Calculations on Ge substituting for As (site 2 of 5) in In7P2As5 in R3m (6.67% Ge) with DFT-PBEsol yield a calculated gap between filled and empty levels of 0.000 eV.

Calculations on arsenic incorporated on the germanium sublattice (next to 3 Ge and 1 Si) in trigonal Si₃Ge₂Sn in No. 156 (1 in 8) with DFT-PBEsol yield a calculated gap between filled and empty levels of 0.000 eV.